DFT results

When the band of the Hf-Cl stretch of Cl bonded to Hf (one mode per cell) at the reacting site after the step O-HfCl3* + NH3 → O-HfCl2(NH2)* + HCl (earlier: HfCl4 binds at O-H and loses Cl as HCl) on low-cristobalite SiO2(101) (single-silanol coverage: 4.9 nm⁻²) (1.6 nm² supercell) is calculated with PBEsol (remark: not checked against measurements; another conformer than in r2SCAN+rVV10; the product may have lower forms; less sure, as it couples to atoms that were held), the surface-normal component of the infrared intensity per cell is 12 km/mol.